Simulation summary

At the RPBE at r2SCAN's lattice level, a H interstitial defect in cubic boron arsenide (space group F4̄3m, no. 216) (0 charge state, C_3v configuration) shows a bond length H-B (at the defect, 64-site cell, one k-point) of 1.209 Å.